Q: What does r2SCAN-D4//ωB97X-D3(BJ) give for the gas-phase dissociative electron attachment e⁻ + W(C2H4)(CO)5 → W(C2H4)(CO)4⁻ + CO (remark: not checked against measurements)?
A: The thermochemical threshold energy at 0 K is -0.14 eV.

Q: What does DD-r2SCAN give for a manganese-on-lanthanum substitution in A-La₂O₃ (total magnetic moment 4 μB for q = 0 and 5 μB for q = -1) (remark: such values missed their lab check)?
A: The vertical emission energy if radiative (electron capture at charge 0) is 0.86 eV and the vertical photoionization energy (electron release from charge -1) is 5.31 eV.

Q: What does RPBE-D3//r2SCAN+rVV10 give for BuOH adsorbed on hydroxylated anatase TiO2(001), with 4.7 terminal OH per nm² (coverage 0.78 per nm², intact) (remark: not checked against measurements; the real surface's reconstruction is left out)?
A: The adsorption energy (negative if bound) is -0.81 eV.

Q: What does LAK ΔSCF on r2SCAN geometries give for reduced-density amorphous InGaZnO₄ (ρ = 4.75 g cm⁻³) (defect-free) (remark: such values missed their lab check; a learned potential made the glass)?
A: The change in the mean binding-energy difference O 1s less Ga 2p (relative to crystalline β-Ga2O3, mean over 8 quenched samples) is -0.21 eV, the change in the mean binding-energy difference O 1s less Ga 2p (relative to crystalline β-Ga2O3, lowest of 8 quenched samples) is -0.30 eV, the change in the mean binding-energy difference O 1s less Ga 2p (relative to crystalline β-Ga2O3, highest of 8 quenched samples) is -0.10 eV, the scatter (1σ) of the change in the mean binding-energy difference O 1s less Ga 2p (over 8 quenched samples) is 0.07 eV, the change in the mean binding-energy difference O 1s less In 3d (relative to crystalline In2O3, mean over 8 quenched samples) is 0.14 eV and the change in the mean binding-energy difference O 1s less In 3d (relative to crystalline In2O3, lowest of 8 quenched samples) is 0.07 eV.

Task: estimate the r2SCAN + Landauer transport result for the CsCl-type ScAl 1/2[1 1̄ 1](1 1 0) antiphase boundary (remark: this method missed its lab check on pure metals' clean boundaries).
Answer: specific resistance 3.88 fΩ m², mean electron reflection probability 59.9 % and Landauer conductance per area 0.1544 ×10¹⁵ S/m²

Q: What does r2SCAN+rVV10 give for the reaction BuCN → C5H8N* + H* (by C-H scission; BuCN = pentanenitrile) on pristine Ru(0001) (1.01 nm² supercell)?
A: The Bader charge of the reacting Ru atom at the transition state is 0.09 e, the Bader charge of the reacting C atom at the transition state is -0.13 e and the Bader charge of the reacting H atom at the transition state is -0.07 e.

Q: What does ωB97M-V//ωB97X-D3(BJ) give for the gas-phase dissociative ionization e⁻ + RhCp(CO)(OH2) → RhCp(CO)⁺ + H2O + 2 e⁻ (remark: not checked against measurements)?
A: The thermochemical threshold energy at 0 K is 7.48 eV.

Task: estimate the PBEsol on HSE06 geometries result for an arsenic-on-silicon substitution neighboring a nitrogen-on-carbon substitution in 4H-SiC (4H polytype, charge +1, spin 1/2, on the hexagonal site of C and the quasi-cubic site of Si, about Cs symmetry, nucleus: N with 3 Si at 1.80 to 1.81 Å, part of the defect, 2.39 Å from the atom with the most spin).
Answer: isotropic ¹⁴N hyperfine coupling a 63.0 MHz, axial ¹⁴N hyperfine coupling b (A∥ = a + 2b) 10.6 MHz, quadrupole coupling eQVzz/h of ¹⁴N -0.72 MHz and net spin on the atom (in its Voronoi cell) 0.222 electrons

Task: estimate the B3LYP-D4/C-PCM result for the first intermediate in the aqueous cleavage of the Si-H bond of Si(OSiH3)3-H (a cluster model of silicon's native oxide) by HF2⁻ (3 further explicit waters, etchant at 1 mol/L, associative path; at this point: adduct).
Answer: Si-H distance (bond to the leaving group) 1.497 Å, Si-F distance (new bond) 1.708 Å and angle between the new bond and the bond to the leaving group 92 degrees

Task: estimate the HSE06 on r2SCAN+rVV10 geometries result for wurtzite AlN with Sc on 33.3% of the cation sites ((0001) film at -3% biaxial strain, one quasi-random Al32Sc16N48 cell, uniform polarization reversal through the layered hexagonal structure) (remark: not checked against measurements).
Answer: switching barrier 462.3 meV per formula unit

Q: What does scalar-relativistic r2SCAN give for the H–Zn pair (neutral atoms, isolated) (lowest-lying state found, taken as positive with the positive pole at Zn)?
A: The dipole moment (0.25 Å apart) is -0.41 D, the dipole moment (0.3 Å apart) is -0.43 D, the dipole moment (0.35 Å apart) is -0.46 D, the dipole moment (0.4 Å apart) is -0.49 D, the dipole moment (0.45 Å apart) is -0.53 D and the dipole moment (0.5 Å apart) is -0.58 D.

Task: estimate the DFT-HSE06 result for a lutetium-on-hafnium substitution in monoclinic HfO₂ (total magnetic moment 2 μB for q = +1 and 1 μB for q = 0) (remark: the same atoms are lower as another defect; such energies were too low in their lab check).
Answer: vertical emission energy if radiative (electron capture at charge +1) 4.42 eV

Q: What does PBEsol ΔSCF on r2SCAN+rVV10 geometries give for a surface Al atom (bonded to 6 O; 3.1 Å below the surface's top heavy atom; one of 10 alike) of hydroxylated (11̄02)-oriented α-Al₂O₃ slab with 4.1 singly coordinated and 4.1 bridging OH groups per nm²?
A: The core-level Al 2p3/2 binding-energy shift (relative to the substrate's own line) is 0.04 eV.

Q: What does transition-state theory on r2SCAN+rVV10 give for one HCl molecule in SiO₂ with an amorphous structure (bottleneck geometry for a single cell: centre to nearest atom of the empty glass 2.22 Å, ring composition 7 Si and 7 O, shortest guest–glass separation H···O 2.04 Å) (remark: not checked against measurements; a learned potential made the glass; uncertain by an order of magnitude or more; a real film may be far more permeable)?
A: The log10 of the permeability in mol/(m s Pa) (that cell's, dilute gas, 200 °C) is -30.4, the log10 of the permeability in mol/(m s Pa) (that cell's, dilute gas, 400 °C) is -25.9 and the log10 of the permeability in mol/(m s Pa) (that cell's, dilute gas, 900 °C) is -21.3.

Task: estimate the scalar-relativistic r2SCAN result for the Rb–La pair (neutral atoms, isolated) (lowest electronic state identified).
Answer: highest occupied orbital energy (1.4 Å apart) -2.95 eV, highest occupied orbital energy (1.5 Å apart) -3.21 eV, highest occupied orbital energy (1.6 Å apart) -2.77 eV, highest occupied orbital energy (1.8 Å apart) -2.65 eV, highest occupied orbital energy (2 Å apart) -2.53 eV and highest occupied orbital energy (2.2 Å apart) -2.84 eV

Q: What does DFT-r2SCAN give for a Zn atom (bonded to 4 O; 3.96 Å from the defect) at interstitial H (charge -1; as H on metal; nearest metals Ga at 1.6 Å, Zn at 1.8 Å, Ga at 3.0 Å, Ga at 3.3 Å and Zn at 3.4 Å) in amorphous indium gallium zinc oxide with an atomic ratio of In:Ga:Zn = 1:3:2 (remark: not checked against measurements; a learned potential made the glass; usually not the lowest form at this charge; without the cell's charged background, about 0.2 eV higher per unit of positive charge; with the core hole its sign may differ)?
A: The initial-state Zn 1s binding-energy shift (relative to its element's mean in the defect-free film) is 0.55 eV and the initial-state Zn 1s binding-energy shift (relative to the same atom without the defect) is -0.17 eV.

Task: estimate the LAK on r2SCAN geometries result for antimony-doped germanium (Fd-3m) with a substitutional dopant concentration of 6.8×10²⁰ cm⁻³ (1.56 at.%) (periodic dopants in the neutral charge state, undoped r2SCAN lattice vectors, spin-orbit effects omitted, bottom of the conduction band taken at L) (remark: not checked against measurements).
Answer: shift of the valence band edge on doping (aligned at the host's cores) -0.051 eV, spectral weight kept by the valence band edge 100 %, share of the valence band edge on Sb 2.2 %, shift of the conduction band edge on doping (aligned at the host's cores) -0.059 eV, spectral weight kept by the conduction band edge 99 % and share of the conduction band edge on Sb 2.8 %

Q: What does B2GP-PLYP-D3(BJ)//ωB97X-D3(BJ) give for the electron-induced fragmentation of a free Fe(O₂CH) molecule into a singly charged iron cation, neutral O₂CH and 2 outgoing electrons (remark: not checked against measurements; a ground state's spin is unsure)?
A: The thermochemical threshold energy at 0 K is 11.62 eV.

Task: estimate the PBE0-D4//rev-vdW-DF2 result for the direct conversion of solid Be(BH₄)₂ into Be(BH₄)₂ vapor (chain structure, I41cd, Z = 8 (primitive cell)) (remark: the same calculation in rev-vdW-DF2 missed its lab check on differences between like compounds).
Answer: static sublimation energy (no vibrations) 82.2 kJ/mol, sublimation enthalpy at 298 K 75.9 kJ/mol and D4 dispersion part of the static sublimation energy 33.6 kJ/mol

Task: estimate the PBEsol (partly with r2SCAN force constants) + T-matrix and Boltzmann transport result for a magnesium-on-aluminum substitution in zinc-blende AlP (q = -1, without phonon-carrier scattering) (remark: the same calculation in r2SCAN missed its lab check on dopants that give free carriers; the defect's scattering is probably a little low).
Answer: threshold defect concentration (lowering the lattice thermal conductivity at 300 K by 10%) 2.6e+19 cm⁻³ and threshold defect concentration (lowering the lattice thermal conductivity at 300 K by 50%) 4.6e+20 cm⁻³

Task: estimate the B2GP-PLYP-D3(BJ)//ωB97X-D3(BJ) result for the gas-phase dissociative ionization e⁻ + AlMe3(C2H4) → AlMe3⁺ + C2H4 + 2 e⁻ (remark: not checked against measurements).
Answer: thermochemical threshold energy at 0 K 9.12 eV

Q: What does LAK on r2SCAN geometries give for an O atom (bonded to 1 In, 1 Ga and 1 Zn; to 2 In, 1 Ga and 1 Zn without the defect; 2.85 Å from the defect) at an O vacancy (charge 0; the missing O was bonded to 1 In, 2 Ga and 1 Zn; nearest metals In at 1.7 Å, Ga at 2.0 Å, Zn at 2.1 Å, Ga at 2.2 Å and In at 3.7 Å) in amorphous indium gallium zinc oxide with an atomic ratio of In:Ga:Zn = 3:1:2 (remark: such values missed their lab check; a learned potential made the glass; it may ionize in a larger cell; the sign means little, as η is near 1)?
A: The quadrupole coupling C_Q of ¹⁷O is 4.27 MHz.

Q: What does CCSD(T)//ωB97X-D3(BJ) give for the gas-phase dissociative ionization e⁻ + TaS2 → TaS⁺ + S + 2 e⁻ (remark: not checked against measurements; a ground state's spin is unsure)?
A: The thermochemical threshold energy at 0 K is 12.72 eV.

Q: What does r2SCAN+rVV10 give for titanium-doped HfO₂ in the polar Pca2_1 phase, Ti on 6.25% of cation sites (in-plane lattice fixed to the polar phase's (111) plane at 0% biaxial strain, most stable orientation of this phase, one Hf₃₀Ti₂O₆₄ special quasirandom structure)?
A: The effective coordination number of Ti is 6.0, the mean bond length of Ti is 2.022 Å, the effective coordination number of Hf is 6.8, the mean bond length of Hf is 2.129 Å, the effective coordination number of O is 3.4 and the mean bond length of O is 2.120 Å.